First-principles data

| Crystal | Case | Theory | Remark | Result |
|---|---|---|---|---|
| unsupported 8-cation-layer HfO2 (001) slab cleaved from the tetragonal P42/nmc phase | indexed on a 3.6 × 3.6 × 5.2 Å cell, bare | r²SCAN+rVV10 | not checked against measurements | mean Bader charge of the cations in cation layer 1, counted inward from the surface and averaged over the two faces 2.59 e; mean Bader charge of the cations in cation layer 2, counted inward from the surface and averaged over the two faces 2.65 e; mean Bader charge of the cations in cation layer 3, counted inward from the surface and averaged over the two faces 2.66 e; mean Bader charge of the cations in cation layer 4, counted inward from the surface and averaged over the two faces 2.67 e |
| a free-standing (100) film of 2 cation layers cut from polar orthorhombic (Pca21) Hf0.5Zr0.5O2 | polar axis c, Hf and Zr in alternate planes, with 2 × (O replaced by 2 F) on each face per 26 Å² cell | r²SCAN+rVV10 | not checked against measurements | avg. cation Bader charge, cation layer no. 1 from positive polar face 2.76 e; avg. cation Bader charge, cation layer no. 2 from positive polar face 2.76 e |
| unsupported 6-cation-layer ZrO2 (001) slab cleaved from the tetragonal P42/nmc phase | indexed on a 3.6 × 3.6 × 5.2 Å cell, at -3% biaxial strain, bare | r²SCAN+rVV10 | not checked against measurements | mean Bader charge of the cations in cation layer 1, counted inward from the surface and averaged over the two faces 2.59 e; mean Bader charge of the cations in cation layer 2, counted inward from the surface and averaged over the two faces 2.66 e; mean Bader charge of the cations in cation layer 3, counted inward from the surface and averaged over the two faces 2.67 e |
| a free-standing (10-10) film of 6 cation layers cut from wurtzite (P63mc) ZnO | in-plane lattice relaxed, with areas as cut, bare | r²SCAN+rVV10 | not checked against measurements | mean Bader charge of the cations in cation layer 1, counted inward from the surface and averaged over the two faces 1.25 e; mean Bader charge of the cations in cation layer 2, counted inward from the surface and averaged over the two faces 1.26 e; mean Bader charge of the cations in cation layer 3, counted inward from the surface and averaged over the two faces 1.27 e |
| β-Ga2O3 film (C2/m phase, (100) orientation, free-standing, 6 cation layers) | indexed on a 12.2 × 3.0 × 5.8 Å cell, 2×1 cell, with 4 H2O taken up on each face per 35 Å² cell | r²SCAN+rVV10 | not checked against measurements | mean Bader charge of the cations in cation layer 1, counted inward from the surface and averaged over the two faces 1.95 e; mean Bader charge of the cations in cation layer 2, counted inward from the surface and averaged over the two faces 1.95 e; mean Bader charge of the cations in cation layer 3, counted inward from the surface and averaged over the two faces 1.96 e |
| 5-cation-layer free-standing (001) slab of α-PbO2-structured SnO2 (Pbcn) | indexed on a 4.7 × 5.7 × 5.2 Å cell, bare | r²SCAN+rVV10 | not checked against measurements | mean Bader charge of the cations in cation layer 1, counted inward from the surface and averaged over the two faces 2.47 e; mean Bader charge of the cations in cation layer 2, counted inward from the surface and averaged over the two faces 2.59 e; mean Bader charge of the cations in cation layer 3, counted inward from the surface and averaged over the two faces 2.59 e |
| free-standing (001)-oriented anatase TiO2 film (I41/amd, 4 cation layers thick) | bare | r²SCAN+rVV10 | not checked against measurements | mean Bader charge of the cations in cation layer 1, counted inward from the surface and averaged over the two faces 2.28 e; mean Bader charge of the cations in cation layer 2, counted inward from the surface and averaged over the two faces 2.36 e |
| a free-standing (11-20) film of 10 cation layers cut from wurtzite (P63mc) AlN | with 3 HF taken up on each face per 27 Å² cell | r²SCAN+rVV10 | not checked against measurements | mean Bader charge of the cations in cation layer 1, counted inward from the surface and averaged over the two faces 2.46 e; mean Bader charge of the cations in cation layer 2, counted inward from the surface and averaged over the two faces 2.42 e; mean Bader charge of the cations in cation layer 3, counted inward from the surface and averaged over the two faces 2.42 e; mean Bader charge of the cations in cation layer 4, counted inward from the surface and averaged over the two faces 2.42 e; mean Bader charge of the cations in cation layer 5, counted inward from the surface and averaged over the two faces 2.42 e |
| freestanding (110)-oriented cubic fluorite CeO2 (Fm-3m) film 8 cation layers thick | with 2 H2O taken up on each face per 42 Å² cell | r²SCAN+rVV10 | not checked against measurements | mean Bader charge of the cations in cation layer 1, counted inward from the surface and averaged over the two faces 2.39 e; mean Bader charge of the cations in cation layer 2, counted inward from the surface and averaged over the two faces 2.39 e; mean Bader charge of the cations in cation layer 3, counted inward from the surface and averaged over the two faces 2.39 e; mean Bader charge of the cations in cation layer 4, counted inward from the surface and averaged over the two faces 2.38 e |
| a free-standing (01-11) film of 6 cation layers cut from hexagonal (P-3m1) La2O3 | indexed on a 3.9 × 3.9 × 6.1 Å cell, bare | r²SCAN+rVV10 | not checked against measurements | mean Bader charge of the cations in cation layer 1, counted inward from the surface and averaged over the two faces 2.07 e; mean Bader charge of the cations in cation layer 2, counted inward from the surface and averaged over the two faces 2.08 e; mean Bader charge of the cations in cation layer 3, counted inward from the surface and averaged over the two faces 2.08 e |
| 3-cation-layer free-standing (110) slab of α-PbO2-structured GeO2 (Pbcn) | indexed on a 4.3 × 5.3 × 4.8 Å cell, bare | r²SCAN+rVV10 | not checked against measurements | mean Bader charge of the cations in cation layer 1, counted inward from the surface and averaged over the two faces 2.52 e; mean Bader charge of the cations in cation layer 2, counted inward from the surface and averaged over the two faces 2.59 e |
| free-standing rock-salt (Fm-3m) MgO(100) slab with 8 cation layers | at +2% biaxial strain, bare | r²SCAN+rVV10 | not checked against measurements | mean Bader charge of the cations in cation layer 1, counted inward from the surface and averaged over the two faces 1.68 e; mean Bader charge of the cations in cation layer 2, counted inward from the surface and averaged over the two faces 1.67 e; mean Bader charge of the cations in cation layer 3, counted inward from the surface and averaged over the two faces 1.67 e; mean Bader charge of the cations in cation layer 4, counted inward from the surface and averaged over the two faces 1.67 e |